## As2S2O (C2)
PBEsol+D3(BJ) results
remark: doubtful: it includes the strain energy of another functional's geometry
formation energy referenced to the C2 phases of As2O3 and As2S3: 85.01 meV/atom